First-principles data

When Hf2IrRhFe2Ga2 (space group P-4m2) is calculated with PBEsol, the R at 589 nm is 49.45 %, the n(589 nm) is 3.911, the extinction coefficient κ (λ = 589 nm) is 2.614, the n(193 nm) is 1.679 and the extinction coefficient κ (λ = 193 nm) is 2.231. We ran PBEsol on TiHfP (space group P$\bar{6}$2m) (-0.5% [11$\bar{2}$0] uniaxial strain) and found that its R at 589 nm is 59.12 %, its n(589 nm) is 2.796, its extinction coefficient κ (λ = 589 nm) is 3.599, its n(193 nm) is 2.142 and its extinction coefficient κ (λ = 193 nm) is 2.108. We ran PBEsol on CrNa$_{3}$O$_{4}$ (space group I$\bar{4}$2m) and found that its R at 589 nm is 9.867 %, its n(589 nm) is 1.916, its extinction coefficient κ (λ = 589 nm) is 0.016, its n(193 nm) is 1.831 and its extinction coefficient κ (λ = 193 nm) is 1.327. When SnInTi$_{4}$ (space group P$\bar{6}$m2) is calculated with PBEsol, the R at 589 nm is 56.66 %, the n(589 nm) is 3.099, the extinction coefficient κ (λ = 589 nm) is 3.435, the n(193 nm) is 1.713 and the extinction coefficient κ (λ = 193 nm) is 2.336. When MoZr$_{5}$Si$_{4}$ (space group P4/m) is calculated with mBEEF, the R at 589 nm is 51.64 %, the n(589 nm) is 3.365, the extinction coefficient κ (λ = 589 nm) is 2.963, the n(193 nm) is 2.152 and the extinction coefficient κ (λ = 193 nm) is 2.429. When NaCl-type ZnS ((001) in-plane biaxial strain of -2.4%, no out-of-plane cell relaxation) is calculated with PBEsol, the R at 589 nm is 29.77 %, the n(589 nm) is 3.402, the extinction coefficient κ (λ = 589 nm) is 0.009, the n(193 nm) is 1.475 and the extinction coefficient κ (λ = 193 nm) is 2.550. In experiments on unstrained ZnS (phase not stated), the refractive index is 2.36 (Ag-activated scintillator). When CoMo$_{3}$V$_{4}$ (space group P4/mmm) is calculated with r2SCAN, the R at 589 nm is 60.99 % and the n(193 nm) is 0.804. We ran r2SCAN on CuAsN$_{2}$ (space group C2) and found that its R at 589 nm is 24.84 %, its n(589 nm) is 2.745, its extinction coefficient κ (λ = 589 nm) is 0.763, its n(193 nm) is 2.132 and its extinction coefficient κ (λ = 193 nm) is 1.321. When Al$_{4}$CuNi$_{3}$ (space group Pmmm) (in the Pt$_{3}$CuAl$_{4}$ lattice) is calculated with PBEsol, the R at 589 nm is 56.74 %, the n(589 nm) is 2.448, the extinction coefficient κ (λ = 589 nm) is 3.279, the n(193 nm) is 1.005 and the extinction coefficient κ (λ = 193 nm) is 2.296. When simple hexagonal Si (space group P6/mmm) (started as Cmcm) is calculated with PBEsol (remark: doubtful: differences from other cells or methods may come from unequal k-meshes, smearings or other settings), the R at 589 nm is 71.05 %, the n(589 nm) is 5.026 and the extinction coefficient κ (λ = 589 nm) is 5.755. Experiment gives Si (diamond, Fd-3m) a refractive index of 3.4 (300 K). We ran r2SCAN+rVV10 on NbAg3 (space group P4/nmm) and found that its R at 589 nm is 66.93 %, its n(589 nm) is 2.063, its extinction coefficient κ (λ = 589 nm) is 3.946, its n(193 nm) is 1.045 and its extinction coefficient κ (λ = 193 nm) is 1.788. We ran PBEsol on MoTa$_{2}$SiC$_{4}$ (space group P3m1) and found that its R at 589 nm is 46.14 %, its n(589 nm) is 2.518, its n(193 nm) is 1.993 and its extinction coefficient κ (λ = 193 nm) is 2.248. When B19 TiPt (space group Pmma) (+3% uniaxial strain along [010]) is calculated with PBEsol, the R at 589 nm is 49.60 %, the n(589 nm) is 3.377, the extinction coefficient κ (λ = 589 nm) is 2.764, the n(193 nm) is 1.444 and the extinction coefficient κ (λ = 193 nm) is 2.521. When bcc Cr ((001) in-plane biaxial strain of +1%, no out-of-plane cell relaxation) is calculated with r2SCAN, the R at 589 nm is 62.65 %, the n(589 nm) is 4.958 and the n(193 nm) is 0.534. Measurements on unstrained Cr (Im-3m) find a refractive index of 3.18 (at 563.5 nm). We ran LDA on Hg5Al2 (space group I4/mmm) (at 2.5 GPa) and found that its R at 589 nm is 87.02 %, its n(589 nm) is 1.321, its extinction coefficient κ (λ = 589 nm) is 5.942, its n(193 nm) is 0.501 and its extinction coefficient κ (λ = 193 nm) is 1.258. When TlGeP (space group P3m1) is calculated with PBEsol, the R at 589 nm is 42.71 %, the n(589 nm) is 3.640, the extinction coefficient κ (λ = 589 nm) is 1.971, the n(193 nm) is 0.921 and the extinction coefficient κ (λ = 193 nm) is 2.317. When Lu2FeIn (space group P4/mmm) (on the lattice of Sc2FeIn) is calculated with OFR2, the R at 589 nm is 47.76 %, the n(589 nm) is 3.413, the extinction coefficient κ (λ = 589 nm) is 2.581, the n(193 nm) is 1.412 and the extinction coefficient κ (λ = 193 nm) is 2.231. When ordered Ta$_{0.5}$Nb$_{0.5}$Rh$_{3}$ (space group P4/mmm) (-4.5% equibiaxial strain in (001)) is calculated with r2SCAN, the R at 589 nm is 61.86 %, the extinction coefficient κ (λ = 589 nm) is 4.044, the n(193 nm) is 0.872 and the extinction coefficient κ (λ = 193 nm) is 2.603. When InB$_{3}$N$_{2}$P$_{2}$ (space group Pmm2) is calculated with AK13, the R at 589 nm is 28.18 %, the n(589 nm) is 2.748, the extinction coefficient κ (λ = 589 nm) is 1.121, the n(193 nm) is 2.395 and the extinction coefficient κ (λ = 193 nm) is 0.677. We ran PBEsol on AgPt$_{2}$PdO$_{6}$ (space group Cmmm) and found that its R at 589 nm is 39.55 %, its n(589 nm) is 3.554, its extinction coefficient κ (λ = 589 nm) is 1.667, its n(193 nm) is 1.512 and its extinction coefficient κ (λ = 193 nm) is 1.433. We ran TPSS on Al$_{5}$W$_{2}$Ti (space group P4/mmm) and found that its R at 589 nm is 57.05 %, its n(589 nm) is 4.364, its extinction coefficient κ (λ = 589 nm) is 3.445, its n(193 nm) is 1.969 and its extinction coefficient κ (λ = 193 nm) is 3.008. When AgNb$_{2}$O$_{6}$ (space group P$\bar{1}$) is calculated with PBEsol (remark: doubtful: a missing or small moment may come from starting with too little spin, or none), the R at 589 nm is 20.73 %, the n(589 nm) is 2.572 and the extinction coefficient κ (λ = 589 nm) is 0.469. We ran r2SCAN+D3(BJ) on As$_{2}$SSe$_{2}$ (space group C2/m) (at p = 2 GPa) and found that its R at 589 nm is 50.44 %, its n(589 nm) is 5.034, its n(193 nm) is 1.185 and its extinction coefficient κ (λ = 193 nm) is 2.041. In experiments on As2SSe2 (amorphous) at ambient pressure, the refractive index is 2.7 (at 1550 nm). We ran PBEsol on ordered CdS$_{0.8}$Se$_{0.2}$ (space group I4/m) (+2% strain along [001], no Poisson relaxation) and found that its R at 589 nm is 32.77 %, its n(589 nm) is 3.663, its extinction coefficient κ (λ = 589 nm) is 0.229, its n(193 nm) is 1.424 and its extinction coefficient κ (λ = 193 nm) is 1.994.